GGA-PBEsol gives MoCoNi3 [Cm] an average DOS within approximately ±0.4 eV of the Fermi level of 1.270 states/eV per atom, a spin polarisation in the vicinity of the Fermi level of -16.79 % and a highest spin moment of any atom of 0.683 μ_B.
GGA-PBEsol gives TiVB2 [Pmc21] (2 + 2 superlattice) an average DOS within approximately ±0.4 eV of the Fermi level of 0.425 states/eV per atom.
GGA-PBEsol predicts that Co4Fe2AlGa [P4/mmm] (1 + 1 superlattice) has an average DOS within approximately ±0.4 eV of the Fermi level of 0.496 states/eV per atom, a spin polarisation in the vicinity of the Fermi level of -12.98 %, a highest spin moment of any atom of 2.727 μ_B, an E_MAE (easy axis > 0) of 0.000 meV atom⁻¹, a K_u of 0.006 MJ/m³ and an orbital contribution to the magnetic moment of the most magnetic element of 0.050 μ_B.
HSE06 predicts that In2S [Cmcm] has an average DOS within approximately ±0.4 eV of the Fermi level of 0.182 states/eV per atom.
LDA (VWN) predicts that NbGeO4 [Cmmm] (1 + 1 superlattice) has an average DOS within approximately ±0.4 eV of the Fermi level of 0.213 states/eV per atom.
r²SCAN predicts that La4Zn2Al [R-3m] has an average DOS within approximately ±0.4 eV of the Fermi level of 1.008 states/eV per atom.
GGA-PBEsol gives FeNiZn4Ag2 [P4/mmm] an average DOS within approximately ±0.4 eV of the Fermi level of 0.531 states/eV per atom, a spin polarisation in the vicinity of the Fermi level of -26.76 % and a highest spin moment of any atom of 2.240 μ_B.
r²SCAN predicts that Ti2ON [P-62m] (1 + 1 superlattice) has an average DOS within approximately ±0.4 eV of the Fermi level of 0.535 states/eV per atom.
WC gives TlInSb4 [P6/mmm] (1 + 1 superlattice) an average DOS within approximately ±0.4 eV of the Fermi level of 0.472 states/eV per atom.
GGA-PBEsol gives Co2Al2Ge [P-3m1] an average DOS within approximately ±0.4 eV of the Fermi level of 0.615 states/eV per atom.
GGA-PBEsol predicts that ScAg4Sn [F-43m] has an average DOS within approximately ±0.4 eV of the Fermi level of 0.677 states/eV per atom.
GGA-PBEsol predicts that ordered Zr0.5Ti0.5MnCoGa [P-4m2] (1 + 1 superlattice) has an average DOS within approximately ±0.4 eV of the Fermi level of 1.058 states/eV per atom, a spin polarisation in the vicinity of the Fermi level of -60.99 % and a highest spin moment of any atom of 0.901 μ_B.
optB86b-vdW predicts that HfNiCuAl [P-3m1] has an average DOS within approximately ±0.4 eV of the Fermi level of 0.492 states/eV per atom.
rev-vdW-DF2 gives ordered Cd0.5Hg0.5O [Pmma] (1 + 1 superlattice) an average DOS within approximately ±0.4 eV of the Fermi level of 0.191 states/eV per atom.
HISS+SOC gives VPdPt4 [C2/m] an average DOS within approximately ±0.4 eV of the Fermi level of 0.594 states/eV per atom.
WC predicts that MoPt2-type VPt2 has an average DOS within approximately ±0.4 eV of the Fermi level of 0.725 states/eV per atom.
LDA predicts that ordered Hf0.5Zr0.5CuGa [P-6m2] (2 + 2 superlattice) has an average DOS within approximately ±0.4 eV of the Fermi level of 0.661 states/eV per atom.
AM05 predicts that AuIn [P6_3/mmc] has an average DOS within approximately ±0.4 eV of the Fermi level of 0.429 states/eV per atom.
r²SCAN+rVV10 gives NaTiS2 [P-3m1] an average DOS within approximately ±0.4 eV of the Fermi level of 0.552 states/eV per atom.
HSE06 predicts that CdPbZr6 [P4/mmm] (1 + 1 superlattice) has an average DOS within approximately ±0.4 eV of the Fermi level of 0.668 states/eV per atom.
GGA-PBEsol predicts that BaPbTi2S6 [P4/mmm] (2 + 2 superlattice) has an average DOS within approximately ±0.4 eV of the Fermi level of 0.275 states/eV per atom.
GGA-PBEsol predicts that CaCuAuSn2 [P2/c] (2 + 2 superlattice) has an average DOS within approximately ±0.4 eV of the Fermi level of 0.383 states/eV per atom.
GGA-PBEsol gives CoNiSi2 [P2_1/m] (4 + 4 superlattice) an average DOS within approximately ±0.4 eV of the Fermi level of 0.405 states/eV per atom, a spin polarisation in the vicinity of the Fermi level of -18.28 % and a highest spin moment of any atom of 0.424 μ_B.
r²SCAN+rVV10 predicts that MoWAg2CuAl3 [P4mm] (1 + 1 superlattice) (remark: doubtful: the average over energy may be far from the value at the Fermi level itself, and can even change the other way) has an average DOS within approximately ±0.4 eV of the Fermi level of 0.557 states/eV per atom.